Compound, Symmetry, System, Theory, Remark, Result, expt.
Al2GaN3, No. 71, "ε_[010] = -0.8%, uniaxial", PET-MAD-S 1.6 (machine-learned potential), -, average lattice thermal conductivity at 300 K 20.85 W/m·K; isotropic average of the lattice thermal conductivity tensor at 300 K in the absence of isotopic disorder 21.00 W/m·K, -
CdCaF4, No. 123, -, DFT (r2SCAN), doubtful: two programs disagree under PBEsol, average lattice thermal conductivity at 300 K 4.599 W/m·K; 300 K lattice thermal conductivity (LTC) transverse to the c axis 4.772 W/m·K; c-axis lattice thermal conductivity at 300 K 4.253 W/m·K; isotropic average of the lattice thermal conductivity tensor at 300 K in the absence of isotopic disorder 4.614 W/m·K, -
Cd3Te2Se, No. 36, -, DFT (PBEsol), -, average lattice thermal conductivity at 300 K 4.035 W/m·K; isotropic average of the lattice thermal conductivity tensor at 300 K in the absence of isotopic disorder 4.069 W/m·K, -
Mg2Li2AsP, No. 115, 2:2 superlattice, PET-OMAD-S (machine-learned potential), -, average lattice thermal conductivity at 300 K 5.234 W/m·K; 300 K lattice thermal conductivity (LTC) transverse to the c axis 6.013 W/m·K; c-axis lattice thermal conductivity at 300 K 3.675 W/m·K; isotropic average of the lattice thermal conductivity tensor at 300 K in the absence of isotopic disorder 5.308 W/m·K, -
palladium diphosphide, No. 15, -, PET-MAD-S 1.6 (machine-learned potential), -, average lattice thermal conductivity at 300 K 35.82 W/m·K; isotropic average of the lattice thermal conductivity tensor at 300 K in the absence of isotopic disorder 38.14 W/m·K, -
Sc3InN4, C2/m, -, PET-MAD-S 1.6 (machine-learned potential), -, average lattice thermal conductivity at 300 K 13.78 W/m·K; isotropic average of the lattice thermal conductivity tensor at 300 K in the absence of isotopic disorder 13.79 W/m·K, -
Mg3ZnO4, P-6m2, at 6 GPa, PET-MAD-S 1.6 (machine-learned potential), -, average lattice thermal conductivity at 300 K 39.17 W/m·K; 300 K lattice thermal conductivity (LTC) transverse to the c axis 32.53 W/m·K; c-axis lattice thermal conductivity at 300 K 52.47 W/m·K; isotropic average of the lattice thermal conductivity tensor at 300 K in the absence of isotopic disorder 41.39 W/m·K, -
ZnMg5O6, No. 123, at p = 1.5 GPa, PET-MAD-S 1.6 (machine-learned potential), -, average lattice thermal conductivity at 300 K 21.69 W/m·K; 300 K lattice thermal conductivity (LTC) transverse to the c axis 24.19 W/m·K; c-axis lattice thermal conductivity at 300 K 16.69 W/m·K; isotropic average of the lattice thermal conductivity tensor at 300 K in the absence of isotopic disorder 23.05 W/m·K, -
GeSiC2, No. 160, at p = 10 GPa, DFT (r2SCAN), doubtful: two programs disagree under PBEsol, average lattice thermal conductivity at 300 K 238.2 W/m·K; 300 K lattice thermal conductivity (LTC) transverse to the c axis 272.3 W/m·K; isotropic average of the lattice thermal conductivity tensor at 300 K in the absence of isotopic disorder 322.4 W/m·K, -
cubic boron monoarsenide, -, "ε_[001] = -1%, uniaxial", DFT (PBEsol), -, average lattice thermal conductivity at 300 K 1200 W/m·K; 300 K lattice thermal conductivity (LTC) transverse to the c axis 1211 W/m·K; c-axis lattice thermal conductivity at 300 K 1179 W/m·K; isotropic average of the lattice thermal conductivity tensor at 300 K in the absence of isotopic disorder 1379 W/m·K, "unstrained BAs (cubic, F-43m): thermal conductivity = 1300 W/(m K); unstrained BAs (zincblende, F-43m): thermal conductivity = 11.4 W/(cm K), thermal conductivity = 1300 W/(m K) (single crystal, 298 K)"
CaHgF4, P4/nmm, 2 + 2 superlattice, PET-MAD-S 1.6 (machine-learned potential), -, average lattice thermal conductivity at 300 K 2.334 W/m·K; 300 K lattice thermal conductivity (LTC) transverse to the c axis 2.726 W/m·K; c-axis lattice thermal conductivity at 300 K 1.550 W/m·K; isotropic average of the lattice thermal conductivity tensor at 300 K in the absence of isotopic disorder 2.337 W/m·K, -
BaO, F-43m, -, DFT (r2SCAN), -, average lattice thermal conductivity at 300 K 13.89 W/m·K; isotropic average of the lattice thermal conductivity tensor at 300 K in the absence of isotopic disorder 13.99 W/m·K, "BaO (Fm-3m): thermal conductivity = 3 W/(m K) (ceramic, 298 K)"
GaInScN3, No. 156, at p = 3 GPa, PET-MAD-S 1.6 (machine-learned potential), -, average lattice thermal conductivity at 300 K 6.830 W/m·K; 300 K lattice thermal conductivity (LTC) transverse to the c axis 6.919 W/m·K; c-axis lattice thermal conductivity at 300 K 6.653 W/m·K; isotropic average of the lattice thermal conductivity tensor at 300 K in the absence of isotopic disorder 6.845 W/m·K, -
BaSb, No. 189, -, PET-OMat-S (machine-learned potential), -, average lattice thermal conductivity at 300 K 0.995 W/m·K; 300 K lattice thermal conductivity (LTC) transverse to the c axis 1.051 W/m·K; c-axis lattice thermal conductivity at 300 K 0.881 W/m·K; isotropic average of the lattice thermal conductivity tensor at 300 K in the absence of isotopic disorder 0.996 W/m·K, -
ZnMgO2, No. 129, 4:4 superlattice, PET-OMat-S (machine-learned potential), -, average lattice thermal conductivity at 300 K 6.727 W/m·K; 300 K lattice thermal conductivity (LTC) transverse to the c axis 6.682 W/m·K; c-axis lattice thermal conductivity at 300 K 6.817 W/m·K; isotropic average of the lattice thermal conductivity tensor at 300 K in the absence of isotopic disorder 6.819 W/m·K, -
zinc-blende BeS, F-43m, +2% uniaxial strain along [110], PET-OMat-S+D3(BJ) (machine-learned potential), -, average lattice thermal conductivity at 300 K 198.5 W/m·K; isotropic average of the lattice thermal conductivity tensor at 300 K in the absence of isotopic disorder 218.2 W/m·K, -